Calculated properties

## InMnAc2O6 (space group C2/m, No. 12)
r2SCAN+U results
size of the spin moment per manganese atom with spin-orbit interaction included: 3.35 Bohr magnetons
total spin magnetic moment with spin-orbit coupling: 4.00 μB per formula unit

## Sn4Cu3RuLa2 (space group P-4m2, No. 115)
r²SCAN results
size of the spin moment per ruthenium atom with spin-orbit interaction included: 0.84 Bohr magnetons

## UCoS3 (space group Pnma, No. 62)
r²SCAN results
size of the spin moment per cobalt atom with spin-orbit interaction included: 1.15 Bohr magnetons
size of the spin moment per uranium atom with spin-orbit interaction included: 1.70 Bohr magnetons
total spin magnetic moment with spin-orbit coupling: 2.89 μB per formula unit

## CoRhIO6 (space group P-31c)
r²SCAN results
size of the spin moment per cobalt atom with spin-orbit interaction included: 2.59 Bohr magnetons

## GaCoFeTa (space group F-43m, No. 216)
r²SCAN results
size of the spin moment per iron atom with spin-orbit interaction included: 1.56 Bohr magnetons
size of the spin moment per cobalt atom with spin-orbit interaction included: 1.25 Bohr magnetons

## GaIrRhTi (space group F-43m, No. 216)
r²SCAN results
size of the spin moment per rhodium atom with spin-orbit interaction included: 0.48 Bohr magnetons
size of the spin moment per iridium atom with spin-orbit interaction included: 0.24 Bohr magnetons
total spin magnetic moment with spin-orbit coupling: 0.87 μB per formula unit

## PaH2I2 (space group R-3m)
r2SCAN+rVV10 results
size of the spin moment per protactinium atom with spin-orbit interaction included: 0.69 Bohr magnetons
total spin magnetic moment with spin-orbit coupling: 0.97 μB per formula unit

## NpSi (space group Pnma, No. 62)
r²SCAN results
size of the spin moment per neptunium atom with spin-orbit interaction included: 3.67 Bohr magnetons
total spin magnetic moment with spin-orbit coupling: 4.44 μB per formula unit

## NpPa2CdO8 (space group I-4m2, No. 119)
r²SCAN results
size of the spin moment per neptunium atom with spin-orbit interaction included: 2.51 Bohr magnetons

## PuNpS3 (space group Pnma, No. 62)
r²SCAN results
size of the spin moment per neptunium atom with spin-orbit interaction included: 3.44 Bohr magnetons
size of the spin moment per plutonium atom with spin-orbit interaction included: 4.61 Bohr magnetons
total spin magnetic moment with spin-orbit coupling: 8.72 μB per formula unit

## PdCo2Ta2 (space group P4/mbm, No. 127)
r²SCAN results
size of the spin moment per cobalt atom with spin-orbit interaction included: 0.56 Bohr magnetons

## MnTl2LiBr6 (space group P21/c, No. 14)
r2SCAN+U+rVV10 results
size of the spin moment per manganese atom with spin-orbit interaction included: 4.09 Bohr magnetons
total spin magnetic moment with spin-orbit coupling: 4.02 μB per formula unit

## Au2Rh2V (space group I4/mmm, No. 139)
r²SCAN results
size of the spin moment per vanadium atom with spin-orbit interaction included: 0.74 Bohr magnetons
total spin magnetic moment with spin-orbit coupling: 0.75 μB per formula unit

## Pt4Ni3 (space group R3, No. 146)
r²SCAN results
size of the spin moment per nickel atom with spin-orbit interaction included: 0.97 Bohr magnetons
size of the spin moment per platinum atom with spin-orbit interaction included: 0.32 Bohr magnetons
total spin magnetic moment with spin-orbit coupling: 3.95 μB per formula unit

## AgSiTeO6 (space group C2/c, No. 15)
r²SCAN results
size of the spin moment per silver atom with spin-orbit interaction included: 0.49 Bohr magnetons

## EuGaTeO6 (space group P-31c)
r²SCAN results
size of the spin moment per europium atom with spin-orbit interaction included: 5.95 Bohr magnetons
total spin magnetic moment with spin-orbit coupling: 5.98 μB per formula unit

## AmCuOSe (space group P4/nmm, No. 129)
r²SCAN results
size of the spin moment per americium atom with spin-orbit interaction included: 5.27 Bohr magnetons
total spin magnetic moment with spin-orbit coupling: 5.84 μB per formula unit

## SnCo4Sc (space group F-43m, No. 216)
r²SCAN results
size of the spin moment per scandium atom with spin-orbit interaction included: 0.31 Bohr magnetons
size of the spin moment per cobalt atom with spin-orbit interaction included: 1.93 Bohr magnetons
total spin magnetic moment with spin-orbit coupling: 6.96 μB per formula unit

## SnGaTi6 (space group Pm-3, No. 200)
r²SCAN results
size of the spin moment per titanium atom with spin-orbit interaction included: 0.78 Bohr magnetons
total spin magnetic moment with spin-orbit coupling: 6.85 μB per formula unit

## KCeUS4 (space group Imma)
r2SCAN+rVV10 results
size of the spin moment per cerium atom with spin-orbit interaction included: 0.93 Bohr magnetons
size of the spin moment per uranium atom with spin-orbit interaction included: 1.81 Bohr magnetons
total spin magnetic moment with spin-orbit coupling: 1.91 μB per formula unit

## Ru4AmBi3O14 (space group R-3m, No. 166)
r²SCAN results
size of the spin moment per americium atom with spin-orbit interaction included: 5.00 Bohr magnetons
size of the spin moment per ruthenium atom with spin-orbit interaction included: 0.94 Bohr magnetons
total spin magnetic moment with spin-orbit coupling: 5.34 μB per formula unit

## CaEuPb2 (space group P4/mmm)
r²SCAN results
size of the spin moment per europium atom with spin-orbit interaction included: 6.90 Bohr magnetons

## RePaMnO6 (space group P-31c, No. 163)
r2SCAN+U results
size of the spin moment per manganese atom with spin-orbit interaction included: 4.22 Bohr magnetons
size of the spin moment per rhenium atom with spin-orbit interaction included: 0.74 Bohr magnetons
total spin magnetic moment with spin-orbit coupling: 3.06 μB per formula unit

## Pt2CoRb2S4 (space group C2/m, No. 12)
r2SCAN+rVV10 results
size of the spin moment per cobalt atom with spin-orbit interaction included: 1.03 Bohr magnetons

## Cs3AcNp2O9 (space group P-3m1)
r²SCAN results
size of the spin moment per neptunium atom with spin-orbit interaction included: 0.98 Bohr magnetons

## Ir4MnLa2Ge3 (space group P-4m2, No. 115)
r²SCAN results
size of the spin moment per manganese atom with spin-orbit interaction included: 3.62 Bohr magnetons

## PaMnCl6 (space group P-31m, No. 162)
r2SCAN+U+rVV10 results
size of the spin moment per manganese atom with spin-orbit interaction included: 4.48 Bohr magnetons
size of the spin moment per protactinium atom with spin-orbit interaction included: 0.82 Bohr magnetons
total spin magnetic moment with spin-orbit coupling: 4.06 μB per formula unit

## PuCuLiS3 (space group P21/m, No. 11)
r²SCAN results
size of the spin moment per plutonium atom with spin-orbit interaction included: 3.94 Bohr magnetons
total spin magnetic moment with spin-orbit coupling: 3.85 μB per formula unit

## Nb3Te2Se4 (space group P3m1, No. 156)
r2SCAN+rVV10 results
size of the spin moment per niobium atom with spin-orbit interaction included: 0.49 Bohr magnetons

## RhPdPt (space group P3m1)
r²SCAN results
size of the spin moment per rhodium atom with spin-orbit interaction included: 0.78 Bohr magnetons
size of the spin moment per palladium atom with spin-orbit interaction included: 0.35 Bohr magnetons
size of the spin moment per platinum atom with spin-orbit interaction included: 0.30 Bohr magnetons
total spin magnetic moment with spin-orbit coupling: 1.38 μB per formula unit

## CrMoTa4 (space group P4/mmm, No. 123)
r²SCAN results
size of the spin moment per chromium atom with spin-orbit interaction included: 0.74 Bohr magnetons

## PuTlCsO4 (space group Imma, No. 74)
r²SCAN results
size of the spin moment per plutonium atom with spin-orbit interaction included: 1.77 Bohr magnetons